Calculated properties

RPBE ΔSCF on r²SCAN+rVV10 geometries gives a surface Co atom (bonded to 9 Co, and to Hf of the adsorbate; 0.2 Å below the adsorbate-free surface's top heavy atom) beside intact adsorbed HfCl4 on bare Co(0001) (coverage 1.19 per nm²) (remark: its lab check passed, but had no case like this; about the mean of a spin-split line) a Co 2p3/2 binding energy shift relative to the substrate peak of 0.07 eV.